r2SCAN+rVV10 run on Bi3Pt2Sr3 (Cmcm) finished: ε′(633 nm) = 4.1, ε″(633 nm) = 14
r²SCAN run on InCu2Yb2 (P4/mbm) finished: ε′(633 nm) = -9.3, ε″(633 nm) = 15
r²SCAN run on Hf4BCS2 (P2/m) finished: ε′(633 nm) = 5.6, ε″(633 nm) = 4.6
r²SCAN run on Au4TiZr3 (P4mm) finished: ε′(633 nm) = 4.2, ε″(633 nm) = 26
r²SCAN run on Ga2Pd4Y2Ca (C2/m) finished: ε′(633 nm) = -7.3, ε″(633 nm) = 10
r²SCAN run on Sr2Ni5Ge4 (Fmmm) finished: ε′(633 nm) = -0.12, ε″(633 nm) = 13
r²SCAN run on V2N (Pbcn) finished: ε′(633 nm) = 1.7, ε″(633 nm) = 29
r²SCAN run on Pb3Zr5O (P63/mcm) finished: ε′(633 nm) = 6.6, ε″(633 nm) = 19
r²SCAN run on Zn2Ag9Ba3 (Immm) finished: ε′(633 nm) = -9.7, ε″(633 nm) = 12
r²SCAN run on ZnPt5Sc4 (P4/mmm) finished: ε′(633 nm) = -6.4, ε″(633 nm) = 9.0
r²SCAN run on InAu3Ag4Ba2 (P-4m2) finished: ε′(633 nm) = -10, ε″(633 nm) = 9.3
r²SCAN run on AuPt2B2 (I4/mmm) finished: ε′(633 nm) = 11, ε″(633 nm) = 13
r²SCAN run on Zn3AgCu (Pnma) finished: ε′(633 nm) = -20, ε″(633 nm) = 22
r²SCAN run on Mo3Ta3N4 (P4mm) finished: ε′(633 nm) = 4.0, ε″(633 nm) = 18
r²SCAN run on NbTiSi2As2 (P4mm) finished: ε′(633 nm) = 21, ε″(633 nm) = 18
r²SCAN run on Ga3PdZr2 (Cm) finished: ε′(633 nm) = 4.3, ε″(633 nm) = 18
r²SCAN run on Cu4BaAs3 (P4/mmm) finished: ε′(633 nm) = -3.8, ε″(633 nm) = 6.8
r²SCAN run on Ru4MoSc3 (R-3m) finished: ε′(633 nm) = 5.4, ε″(633 nm) = 34
r²SCAN run on CuGe2P3 (Imm2) finished: ε′(633 nm) = 20, ε″(633 nm) = 8.9
r²SCAN run on ZnNi2Sc2 (Immm) finished: ε′(633 nm) = -1.6, ε″(633 nm) = 18
r²SCAN run on Sn2GaLa (P4/mmm) finished: ε′(633 nm) = -19, ε″(633 nm) = 23
r2SCAN+rVV10 run on BaAg2SiTe4 (I222) finished: ε′(633 nm) = 12, ε″(633 nm) = 1.4
r²SCAN run on Pa4BaO10 (I4/mmm) finished: ε′(633 nm) = 3.7, ε″(633 nm) = 0.72
r²SCAN run on AlNi6Si (P4/mmm) finished: ε′(633 nm) = -13, ε″(633 nm) = 28